Relaxed structures from a DFT study of HfN (Fm-3m); in tension along [110]

They can include metastable forms, forms that only their symmetry keeps from distorting, and reference structures, such as a clean host or a free molecule. Many lattices were held, and may come from another functional.

The crystal (HfN), relaxed in r2SCAN with its tensile strain held at 1% and its other strains free:
{"group": "Immm", "cell": {"a": 3.184, "b": 3.23, "c": 4.518}, "sites": [["Hf", "2a", 0, 0, 0], ["N", "2c", 0, 0, 0.5]]}

The crystal (HfN), relaxed in r2SCAN with its tensile strain held at 2.5% and its other strains free:
{"group": "Immm", "cell": {"a": 3.163, "b": 3.278, "c": 4.511}, "sites": [["Hf", "2a", 0, 0, 0], ["N", "2c", 0, 0, 0.5]]}

The crystal (HfN), relaxed in r2SCAN with its tensile strain held at 5% and its other strains free:
{"group": "Immm", "cell": {"a": 3.133, "b": 3.358, "c": 4.495}, "sites": [["Hf", "2a", 0, 0, 0], ["N", "2c", 0, 0, 0.5]]}

The crystal (HfN), relaxed in r2SCAN with its tensile strain held at 7.5% and its other strains free:
{"group": "Immm", "cell": {"a": 3.109, "b": 3.438, "c": 4.476}, "sites": [["Hf", "2a", 0, 0, 0], ["N", "2c", 0, 0, 0.5]]}

The crystal (HfN), relaxed in r2SCAN with its tensile strain held at 10% and its other strains free:
{"group": "Immm", "cell": {"a": 3.088, "b": 3.518, "c": 4.457}, "sites": [["Hf", "2a", 0, 0, 0], ["N", "2c", 0, 0, 0.5]]}

The crystal (HfN), relaxed in r2SCAN with its tensile strain held at 12.5% and its other strains free:
{"group": "Immm", "cell": {"a": 3.071, "b": 3.598, "c": 4.436}, "sites": [["Hf", "2a", 0, 0, 0], ["N", "2c", 0, 0, 0.5]]}

The crystal (HfN), relaxed in r2SCAN with its tensile strain held at 15% and its other strains free:
{"group": "Immm", "cell": {"a": 3.054, "b": 3.678, "c": 4.418}, "sites": [["Hf", "2a", 0, 0, 0], ["N", "2c", 0, 0, 0.5]]}

The crystal (HfN), relaxed in r2SCAN with its tensile strain held at 17.5% and its other strains free:
{"group": "Immm", "cell": {"a": 3.045, "b": 3.758, "c": 4.394}, "sites": [["Hf", "2a", 0, 0, 0], ["N", "2c", 0, 0, 0.5]]}

The crystal (HfN), relaxed in r2SCAN with its tensile strain held at 20% and its other strains free:
{"group": "Immm", "cell": {"a": 3.035, "b": 3.838, "c": 4.37}, "sites": [["Hf", "2a", 0, 0, 0], ["N", "2c", 0, 0, 0.5]]}

The crystal (HfN), relaxed in r2SCAN with its tensile strain held at 22.5% and its other strains free:
{"group": "Immm", "cell": {"a": 3.026, "b": 3.918, "c": 4.355}, "sites": [["Hf", "2a", 0, 0, 0], ["N", "2c", 0, 0, 0.5]]}

The crystal (HfN), relaxed in r2SCAN with its tensile strain held at 25% and its other strains free:
{"group": "Immm", "cell": {"a": 3.016, "b": 3.997, "c": 4.331}, "sites": [["Hf", "2a", 0, 0, 0], ["N", "2c", 0, 0, 0.5]]}

The crystal (HfN), relaxed in r2SCAN with its tensile strain held at 27.5% and its other strains free:
{"group": "Immm", "cell": {"a": 3.008, "b": 4.077, "c": 4.314}, "sites": [["Hf", "2a", 0, 0, 0], ["N", "2c", 0, 0, 0.5]]}

The crystal (HfN), relaxed in r2SCAN with its tensile strain held at 30% and its other strains free:
{"group": "Immm", "cell": {"a": 3.005, "b": 4.157, "c": 4.297}, "sites": [["Hf", "2a", 0, 0, 0], ["N", "2c", 0, 0, 0.5]]}

The crystal (HfN), relaxed in r2SCAN with its tensile strain held at 37.5% and its other strains free:
{"group": "Immm", "cell": {"a": 3.017, "b": 4.253, "c": 4.397}, "sites": [["Hf", "2a", 0, 0, 0], ["N", "2d", 0, 0.5, 0]]}

The crystal (HfN), relaxed in r2SCAN with its tensile strain held at 40% and its other strains free:
{"group": "Immm", "cell": {"a": 3.025, "b": 4.239, "c": 4.477}, "sites": [["Hf", "2a", 0, 0, 0], ["N", "2d", 0, 0.5, 0]]}

The crystal (HfN), relaxed in r2SCAN with its tensile strain held at 42.5% and its other strains free:
{"group": "Immm", "cell": {"a": 3.034, "b": 4.229, "c": 4.557}, "sites": [["Hf", "2a", 0, 0, 0], ["N", "2d", 0, 0.5, 0]]}

The crystal (HfN), relaxed in r2SCAN with its tensile strain held at 45% and its other strains free:
{"group": "Immm", "cell": {"a": 3.044, "b": 4.213, "c": 4.637}, "sites": [["Hf", "2a", 0, 0, 0], ["N", "2d", 0, 0.5, 0]]}

The crystal (HfN), relaxed in r2SCAN with its tensile strain held at 32.5% and its other strains free:
{"group": "Immm", "cell": {"a": 3.006, "b": 4.237, "c": 4.283}, "sites": [["Hf", "2a", 0, 0, 0], ["N", "2c", 0, 0, 0.5]]}

The crystal (HfN), relaxed in r2SCAN with its tensile strain held at 35% and its other strains free:
{"group": "Immm", "cell": {"a": 3.011, "b": 4.268, "c": 4.317}, "sites": [["Hf", "2a", 0, 0, 0], ["N", "2d", 0, 0.5, 0]]}

The crystal (HfN), relaxed in PBEsol with its tensile strain held at 1% and its other strains free:
{"group": "Immm", "cell": {"a": 3.169, "b": 3.216, "c": 4.5}, "sites": [["Hf", "2a", 0, 0, 0], ["N", "2c", 0, 0, 0.5]]}

The crystal (HfN), relaxed in PBEsol with its tensile strain held at 2.5% and its other strains free:
{"group": "Immm", "cell": {"a": 3.147, "b": 3.264, "c": 4.493}, "sites": [["Hf", "2a", 0, 0, 0], ["N", "2c", 0, 0, 0.5]]}

The crystal (HfN), relaxed in PBEsol with its tensile strain held at 5% and its other strains free:
{"group": "Immm", "cell": {"a": 3.115, "b": 3.344, "c": 4.48}, "sites": [["Hf", "2a", 0, 0, 0], ["N", "2c", 0, 0, 0.5]]}

The crystal (HfN), relaxed in PBEsol with its tensile strain held at 7.5% and its other strains free:
{"group": "Immm", "cell": {"a": 3.09, "b": 3.423, "c": 4.462}, "sites": [["Hf", "2a", 0, 0, 0], ["N", "2c", 0, 0, 0.5]]}

The crystal (HfN), relaxed in PBEsol with its tensile strain held at 10% and its other strains free:
{"group": "Immm", "cell": {"a": 3.068, "b": 3.503, "c": 4.444}, "sites": [["Hf", "2a", 0, 0, 0], ["N", "2c", 0, 0, 0.5]]}

The crystal (HfN), relaxed in PBEsol with its tensile strain held at 12.5% and its other strains free:
{"group": "Immm", "cell": {"a": 3.049, "b": 3.583, "c": 4.425}, "sites": [["Hf", "2a", 0, 0, 0], ["N", "2c", 0, 0, 0.5]]}

The crystal (HfN), relaxed in PBEsol with its tensile strain held at 15% and its other strains free:
{"group": "Immm", "cell": {"a": 3.032, "b": 3.662, "c": 4.408}, "sites": [["Hf", "2a", 0, 0, 0], ["N", "2c", 0, 0, 0.5]]}

The crystal (HfN), relaxed in PBEsol with its tensile strain held at 17.5% and its other strains free:
{"group": "Immm", "cell": {"a": 3.024, "b": 3.742, "c": 4.386}, "sites": [["Hf", "2a", 0, 0, 0], ["N", "2c", 0, 0, 0.5]]}

The crystal (HfN), relaxed in PBEsol with its tensile strain held at 20% and its other strains free:
{"group": "Immm", "cell": {"a": 3.013, "b": 3.821, "c": 4.363}, "sites": [["Hf", "2a", 0, 0, 0], ["N", "2c", 0, 0, 0.5]]}

The crystal (HfN), relaxed in PBEsol with its tensile strain held at 22.5% and its other strains free:
{"group": "Immm", "cell": {"a": 3.006, "b": 3.901, "c": 4.347}, "sites": [["Hf", "2a", 0, 0, 0], ["N", "2c", 0, 0, 0.5]]}

The crystal (HfN), relaxed in PBEsol with its tensile strain held at 25% and its other strains free:
{"group": "Immm", "cell": {"a": 2.997, "b": 3.981, "c": 4.327}, "sites": [["Hf", "2a", 0, 0, 0], ["N", "2c", 0, 0, 0.5]]}

The crystal (HfN), relaxed in PBEsol with its tensile strain held at 27.5% and its other strains free:
{"group": "Immm", "cell": {"a": 2.986, "b": 4.06, "c": 4.311}, "sites": [["Hf", "2a", 0, 0, 0], ["N", "2c", 0, 0, 0.5]]}

The crystal (HfN), relaxed in PBEsol with its tensile strain held at 30% and its other strains free:
{"group": "Immm", "cell": {"a": 2.985, "b": 4.14, "c": 4.295}, "sites": [["Hf", "2a", 0, 0, 0], ["N", "2c", 0, 0, 0.5]]}

The crystal (HfN), relaxed in PBEsol with its tensile strain held at 32.5% and its other strains free:
{"group": "Immm", "cell": {"a": 2.985, "b": 4.219, "c": 4.281}, "sites": [["Hf", "2a", 0, 0, 0], ["N", "2c", 0, 0, 0.5]]}

The crystal (HfN), relaxed in PBEsol with its tensile strain held at 37.5% and its other strains free:
{"group": "Immm", "cell": {"a": 2.993, "b": 4.25, "c": 4.379}, "sites": [["Hf", "2a", 0, 0, 0], ["N", "2d", 0, 0.5, 0]]}

The crystal (HfN), relaxed in PBEsol with its tensile strain held at 40% and its other strains free:
{"group": "Immm", "cell": {"a": 3.002, "b": 4.237, "c": 4.458}, "sites": [["Hf", "2a", 0, 0, 0], ["N", "2d", 0, 0.5, 0]]}

The crystal (HfN), relaxed in PBEsol with its tensile strain held at 42.5% and its other strains free:
{"group": "Immm", "cell": {"a": 3.01, "b": 4.224, "c": 4.538}, "sites": [["Hf", "2a", 0, 0, 0], ["N", "2d", 0, 0.5, 0]]}

The crystal (HfN), relaxed in PBEsol with its tensile strain held at 35% and its other strains free:
{"group": "Immm", "cell": {"a": 2.987, "b": 4.264, "c": 4.299}, "sites": [["Hf", "2a", 0, 0, 0], ["N", "2d", 0, 0.5, 0]]}

The crystal (HfN), relaxed in RPBE with its tensile strain held at 1% and its other strains free:
{"group": "Immm", "cell": {"a": 3.219, "b": 3.266, "c": 4.568}, "sites": [["Hf", "2a", 0, 0, 0], ["N", "2c", 0, 0, 0.5]]}

The crystal (HfN), relaxed in RPBE with its tensile strain held at 2.5% and its other strains free:
{"group": "Immm", "cell": {"a": 3.198, "b": 3.315, "c": 4.561}, "sites": [["Hf", "2a", 0, 0, 0], ["N", "2c", 0, 0, 0.5]]}

The crystal (HfN), relaxed in RPBE with its tensile strain held at 5% and its other strains free:
{"group": "Immm", "cell": {"a": 3.169, "b": 3.395, "c": 4.545}, "sites": [["Hf", "2a", 0, 0, 0], ["N", "2c", 0, 0, 0.5]]}

The crystal (HfN), relaxed in RPBE with its tensile strain held at 7.5% and its other strains free:
{"group": "Immm", "cell": {"a": 3.146, "b": 3.476, "c": 4.524}, "sites": [["Hf", "2a", 0, 0, 0], ["N", "2c", 0, 0, 0.5]]}

The crystal (HfN), relaxed in RPBE with its tensile strain held at 10% and its other strains free:
{"group": "Immm", "cell": {"a": 3.127, "b": 3.557, "c": 4.504}, "sites": [["Hf", "2a", 0, 0, 0], ["N", "2c", 0, 0, 0.5]]}

The crystal (HfN), relaxed in RPBE with its tensile strain held at 12.5% and its other strains free:
{"group": "Immm", "cell": {"a": 3.111, "b": 3.638, "c": 4.482}, "sites": [["Hf", "2a", 0, 0, 0], ["N", "2c", 0, 0, 0.5]]}

The crystal (HfN), relaxed in RPBE with its tensile strain held at 15% and its other strains free:
{"group": "Immm", "cell": {"a": 3.097, "b": 3.719, "c": 4.463}, "sites": [["Hf", "2a", 0, 0, 0], ["N", "2c", 0, 0, 0.5]]}

The crystal (HfN), relaxed in RPBE with its tensile strain held at 17.5% and its other strains free:
{"group": "Immm", "cell": {"a": 3.091, "b": 3.8, "c": 4.438}, "sites": [["Hf", "2a", 0, 0, 0], ["N", "2c", 0, 0, 0.5]]}

The crystal (HfN), relaxed in RPBE with its tensile strain held at 20% and its other strains free:
{"group": "Immm", "cell": {"a": 3.083, "b": 3.88, "c": 4.413}, "sites": [["Hf", "2a", 0, 0, 0], ["N", "2c", 0, 0, 0.5]]}

The crystal (HfN), relaxed in RPBE with its tensile strain held at 22.5% and its other strains free:
{"group": "Immm", "cell": {"a": 3.078, "b": 3.961, "c": 4.397}, "sites": [["Hf", "2a", 0, 0, 0], ["N", "2c", 0, 0, 0.5]]}

The crystal (HfN), relaxed in RPBE with its tensile strain held at 25% and its other strains free:
{"group": "Immm", "cell": {"a": 3.072, "b": 4.042, "c": 4.373}, "sites": [["Hf", "2a", 0, 0, 0], ["N", "2c", 0, 0, 0.5]]}

The crystal (HfN), relaxed in RPBE with its tensile strain held at 27.5% and its other strains free:
{"group": "Immm", "cell": {"a": 3.066, "b": 4.123, "c": 4.354}, "sites": [["Hf", "2a", 0, 0, 0], ["N", "2c", 0, 0, 0.5]]}

The crystal (HfN), relaxed in RPBE with its tensile strain held at 35% and its other strains free:
{"group": "Immm", "cell": {"a": 3.069, "b": 4.306, "c": 4.366}, "sites": [["Hf", "2a", 0, 0, 0], ["N", "2d", 0, 0.5, 0]]}

The crystal (HfN), relaxed in RPBE with its tensile strain held at 37.5% and its other strains free:
{"group": "Immm", "cell": {"a": 3.077, "b": 4.291, "c": 4.446}, "sites": [["Hf", "2a", 0, 0, 0], ["N", "2d", 0, 0.5, 0]]}

The crystal (HfN), relaxed in RPBE with its tensile strain held at 40% and its other strains free:
{"group": "Immm", "cell": {"a": 3.086, "b": 4.278, "c": 4.527}, "sites": [["Hf", "2a", 0, 0, 0], ["N", "2d", 0, 0.5, 0]]}

The crystal (HfN), relaxed in RPBE with its tensile strain held at 30% and its other strains free:
{"group": "Immm", "cell": {"a": 3.064, "b": 4.204, "c": 4.338}, "sites": [["Hf", "2a", 0, 0, 0], ["N", "2c", 0, 0, 0.5]]}

The crystal (HfN), relaxed in RPBE with its tensile strain held at 32.5% and its other strains free:
{"group": "Immm", "cell": {"a": 3.065, "b": 4.285, "c": 4.322}, "sites": [["Hf", "2a", 0, 0, 0], ["N", "2c", 0, 0, 0.5]]}
